Ba2BiNbO6 [C2/c], Ge substituting for Bi, 1 in 4 by GGA-PBEsol -> substitution energy E_sub 0.3 eV
In4Ga4Se7Te [Pm], Zn at the In position (site 1 of 4), on 1 of 8 sublattice sites by GAM (remark: doubtful: it includes the strain energy of another functional's geometry) -> substitution energy E_sub 0.5 eV
CaC2-III [C2/m], N substituting for C (5-fold site), 1 in 16 by TM (remark: doubtful: it includes the strain energy of another functional's geometry) -> substitution energy E_sub -1.4 eV
CaRhAl5 [P4/mmm], Zr at the Ca position, on 1 of 4 sublattice sites by GGA-PBEsol -> substitution energy E_sub -1.5 eV
FeNiB [Pnma], O at the B position, on 1 of 8 sublattice sites by GGA-PBEsol -> substitution energy E_sub 0.8 eV
Ni2Ge [P63/mmc], Bi substituting for Ge, 1 in 12 by HSE -> substitution energy E_sub 1.9 eV
Ag3Al5 [P4mm], Ge at the Al position (site 5 of 5), on 1 of 20 sublattice sites by MACE-MPA-0 (machine-learned potential) -> substitution energy E_sub 0.4 eV
Mo3NiB3 [Cmcm], Nb at the Mo position (15-fold site), on 1 of 18 sublattice sites by r²SCAN -> substitution energy E_sub -0.7 eV
LaRhP [I41md], Sb at the P position, on 1 of 10 sublattice sites by GGA-PBEsol -> substitution energy E_sub 1.2 eV
Pd2InO4 [C2/c], Sn at the In position, on 1 of 4 sublattice sites by GGA-PBEsol -> substitution energy E_sub -0.8 eV
La2BiO2 [I4/mmm], F substituting for O, 1 in 10 by SevenNet-l3i5 (machine-learned potential) -> substitution energy E_sub -0.5 eV
CdZnO2 [P-4m2], Al substituting for Zn, 1 in 8 by PBEsol+D3(BJ) (remark: doubtful: it includes the strain energy of another functional's geometry) -> substitution energy E_sub -3.7 eV
HfZr2TiSe8 [P3m1], Sc at the Zr position (site 1 of 2), on 1 of 8 sublattice sites by SOGGA (remark: doubtful: it includes the strain energy of another functional's geometry) -> substitution energy E_sub 0.0 eV
Hg5Zn2Te7 [F222], Al at the Hg position (site 1 of 3), on 1 of 10 sublattice sites by WC (remark: doubtful) -> substitution energy E_sub 0.0 eV
BaAg2Bi2 [P-1], Zn at the Ag position (6-fold site), on 1 of 12 sublattice sites by r2SCAN+rVV10+SOC (remark: doubtful: it includes the strain energy of another functional's geometry) -> substitution energy E_sub 0.0 eV
ZrSn2S6 [P-31m], I at the S position, on 1 of 18 sublattice sites by MACE-MPA-0+D3(BJ) (machine-learned potential) -> substitution energy E_sub -0.2 eV
SrPb2Ti3O9 [Pm], Sn substituting for Ti (site 2 of 3), 1 in 6 by PET-OMAD-S (machine-learned potential) -> substitution energy E_sub 4.8 eV
Ca2Bi2O7 [Imma], As substituting for Bi (site 1 of 2), 1 in 8 by LDA (remark: doubtful: it includes the strain energy of another functional's geometry) -> substitution energy E_sub -1.7 eV
2H-Si, substitutional Au impurity, on 1 of 48 sublattice sites by r²SCAN -> substitution energy E_sub 1.6 eV
MgPd2Au5 [Pbam], Ag substituting for Pd, 1 in 8 by r²SCAN -> substitution energy E_sub 0.4 eV
PtTe5 [Cmmm], Pd at the Pt position, on 1 of 6 sublattice sites by r²SCAN (remark: doubtful) -> substitution energy E_sub 0.1 eV
Pt2NiCu3 [C2/m], Fe at the Pt position, on 1 of 12 sublattice sites by SevenNet-l3i5 (machine-learned potential) -> substitution energy E_sub 0.5 eV
Sn8Ge3Si5 [Pm], Bi at the Sn position (site 7 of 8), on 1 of 16 sublattice sites by HSE (remark: doubtful: it includes the strain energy of another functional's geometry) -> substitution energy E_sub 0.8 eV
Ta2NbWS8 [Pmm2], As at the S position (site 4 of 4), on 1 of 32 sublattice sites by optB88-vdW (remark: doubtful: it includes the strain energy of another functional's geometry) -> substitution energy E_sub 2.5 eV